Calculated properties

According to r2SCAN, a MIM capacitor stack with an amorphous HfO2 dielectric and TiN(001) electrodes (remark: one small model of the interface) has a Bader charge transfer to the electrode per interface area, in electrons gained of -0.62 per nm².